Simulation summary

PET-OMAD-S (machine-learned potential) gives the (11-20) surface of InAl3PAs3 (space group R3m) (4.1 Å film) a surface energy of 0.66 J m⁻².
GGA-PBEsol gives Ni substituting for In (Ni_In) in chalcopyrite CuInTe2 (1-in-8 replacement) (remark: doubtful) a total magnetic moment per cell of 0.110 μ_B and a maximum site-projected spin moment of 0.071 μ_B.
HISS predicts that Mn substituting for vanadium (Mn_V) in Ti2VMoC4 (space group No. 160) (1-in-4 replacement) has an average DOS within approximately ±0.4 eV of the Fermi level of 0.179 states/eV per atom, a spin polarisation of the electronic states near the Fermi level of 8.69 % and a maximum site-projected spin moment of 3.233 μ_B.
MS-PBEl predicts that Bi substituting for Sn (Bi_Sn) (6-fold site) in a sheet of Sn2O3 (1-in-12 replacement) has a computed largest energy gap near the Fermi level of 2.300 eV and a computed HOMO-LUMO gap of 0.173 eV.
GGA-PBEsol predicts that Co2Ni5Ir (space group I4/mmm) has an atomic volume of 11.0 Å^3/atom.
OFR2 gives In substituting for Pd (In_Pd) in MnP-type PdSi (1-in-16 replacement) an average DOS within approximately ±0.4 eV of the Fermi level of 0.323 states/eV per atom.
GGA-PBEsol gives the (11-20) facet of BaSrSbI (space group No. 160) (t_film = 9.8 Å) a conduction band minimum below the vacuum level of 2.53 eV.
HSE gives the (110) facet of Y2CoZn (space group No. 225) (t_film = 12.0 Å) (remark: doubtful: it includes the strain energy of another functional's geometry) a surface energy of 1.21 J m⁻².
vdW-DF-cx gives CaPd2GaGe (space group No. 129) (remark: doubtful: it includes the strain energy of another functional's geometry) a formation energy from the elements of -0.71 eV/atom.
HSE gives the (10-10) facet of EuCdSn (space group No. 186) (t_film = 12.7 Å) (remark: doubtful: it includes the strain energy of another functional's geometry) a surface energy of 1.06 J m⁻².
r²SCAN predicts that K2Se5 (space group No. 12) has a formation energy from the elements of -0.69 eV/atom.
GGA-PBEsol gives the (110) surface of VCrFe2 (space group F-43m) (8.0 Å film) a work function Φ of 4.92 eV.